Simulation summary

Crystal  Space group  Case  Theory  Remark  Formation energy [eV]
lithium palladium antimonide LiPd2Sb  Fm-3m, no. 225  Li_Sb (q = 0), supercell size: 32 atoms, reference: pure elements  DFT-PBE  -  0.53
SnSi5C6  P3m1, no. 156  Sn_Si (q = 0) (site 4 of 5), supercell size: 48 atoms, reference: pure elements  DFT (LDA)  doubtful: it includes the strain energy of another functional's geometry  2.49
titanium molybdenum aluminum carbide TiMoAlC  P-6m2, no. 187  V_Ti (q = 0), supercell size: 32 atoms, reference: pure elements  DFT (LDA)  -  4.63
HfSiC2  P3m1, no. 156  V_Hf (q = 0) (site 1 of 3), supercell size: 36 atoms, reference: pure elements  MACE-MPA-0+D3(BJ) (machine-learned potential)  -  5.59
Mg2GeSiN4  I-4  neutral Mg vacancy (site 2 of 2), 40-atom cell, from the pure elements  DFT-PBE  doubtful: it includes the strain energy of another functional's geometry  6.30
Sr2PtAgAs2  P-6m2  neutral Ag-on-As antisite (next to 3 Ag), 24-atom cell, from the pure elements  SevenNet-0 (machine-learned potential)  -  1.69
sodium hydride NaH  Fm-3m, no. 225  V_Na (q = 0), 32-atom cell, H-rich growth conditions  DFT-PBE  doubtful: it includes the strain energy of another functional's geometry  2.62
θ-Al2O3  -  V_Al (q = 0) (6-fold site), 30-atom cell, Al-rich growth conditions  PBEsol+D3(BJ)  doubtful: it includes the strain energy of another functional's geometry  12.81
In4Sb3As  P-43m, no. 215  In_As (q = 0), supercell size: 32 atoms, reference: pure elements  DFT-PBE  doubtful: it includes the strain energy of another functional's geometry  1.59
indium gallium aluminum antimonide InGaAl2Sb4  Pm, no. 6  V_In (q = 0), supercell size: 32 atoms, reference: pure elements  PET-OMat-S+D3(BJ) (machine-learned potential)  -  1.86
Mg4SnGeSi2N8  P1  neutral Si vacancy (site 1 of 2), 32-atom cell, from the pure elements  DFT-PBEsol  -  11.60
Ti-Co-Al compound TiCo2Al  P4/mmm, no. 123  Co_Ti (q = 0), supercell size: 32 atoms, reference: pure elements  SevenNet-l3i5 (machine-learned potential)  -  0.75
zinc telluride ZnTe  F-43m, no. 216  Zn_Te (q = 0), 32-atom cell, Te-rich growth conditions  DFT-PBE  -  4.57
GaAl2N3  Immm  neutral H interstitial, 30-atom cell, from the pure elements  DFT-PBEsol  doubtful: it includes the strain energy of another functional's geometry  3.28
stishovite (SiO2)  P42/mnm, no. 136  V_O (q = 0), 24-atom cell, O-rich growth conditions  DFT-PBEsol  doubtful: it includes the strain energy of another functional's geometry  6.57
calcium zinc oxide CaZnO2  P3m1, no. 156  Zn_Ca (q = 0) (site 1 of 3), supercell size: 36 atoms, reference: pure elements  DFT-PBEsol  -  2.58
lithium zinc chloride Li6ZnCl8  Fm-3m, no. 225  V_Cl (q = 0) (6-fold site), supercell size: 30 atoms, reference: pure elements  DFT-PBE  -  4.57
zirconium telluride ZrTe2  P-3m1, no. 164  V_Te (q = 0), -0.75% biaxial (0001) strain, 27-atom supercell, Zr-rich conditions  DFT (LDA)  doubtful: it includes the strain energy of another functional's geometry  1.33
tungsten molybdenum nitride WMoN2  P63/mmc, no. 194  Mo_W (q = 0), supercell size: 32 atoms, reference: pure elements  optB86b-vdW  doubtful: it includes the strain energy of another functional's geometry  -0.57
LaY3Al8  P-4m2  neutral La-on-Y antisite (next to 12 Al and 4 Y), 24-atom cell, from the pure elements  PET-MAD-S 1.6 (machine-learned potential)  -  0.18
Rh-Bi compound Rh2Bi  Fm-3m, no. 225  Rh_i (q = 0), 24-atom cell, Rh-rich growth conditions  DFT-r2SCAN  -  0.11
Pt-Ni-Al compound PtNiAl2  I4/mmm, no. 139  Pt_Ni (q = 0), supercell size: 32 atoms, reference: pure elements  DFT-PBEsol  -  -0.46
HfTaS2Se2  Pm, no. 6  V_S (q = 0) (next to 2 Hf and 1 Ta), supercell size: 24 atoms, reference: pure elements  PBE+D3(BJ)  -  3.89
B6P  R-3m  neutral B interstitial, 28-atom cell, P-rich  SCAN  doubtful: it includes the strain energy of another functional's geometry  5.67
GeSnO4  Cmmm, no. 65  Ge_Sn (q = 0), supercell size: 24 atoms, reference: pure elements  DFT-PBEsol  -  0.12
CSi7  P1, no. 1  Si_C (q = 0), biaxially strained by -0.75% in the ordered crystal's own (001) plane, supercell of 32 atoms, carbon-rich  DFT-PBEsol  -  -0.99
WC-type NbN  -  H_i (q = 0), -0.8% biaxial (0001) strain, 36-atom supercell, N-rich conditions  MACE-MPA-0 (machine-learned potential)  -  0.62
BiSbSe3  -  V_Se (q = 0) (next to 2 Bi and 1 Sb) in a sheet, supercell size: 20 atoms, reference: pure elements  MACE-MPA-0+D3(BJ) (machine-learned potential)  -  1.57
MoWO6  P4mm  neutral W vacancy, 32-atom cell, from the pure elements  DFT (LDA)  doubtful: it includes the strain energy of another functional's geometry  18.71
In2GeSiO7  Cm, no. 8  V_O (q = 0) (site 4 of 5), supercell size: 33 atoms, reference: pure elements  SevenNet-l3i5 (machine-learned potential)  -  3.64
TiSn2SSe5  P3m1  neutral S-on-Se antisite (site 4 of 5), 36-atom cell, from the pure elements  DFT (LDA)  doubtful: it includes the strain energy of another functional's geometry  -0.55
ruthenium iridium silicide RuIr2Si6  P-3m1, no. 164  Ru_Si (q = 0) (next to 4 Ir), supercell size: 36 atoms, reference: pure elements  PET-MAD-S 1.6 (machine-learned potential)  doubtful: it relaxed to a cell whose proportions differ from the given one's by over 8%  1.36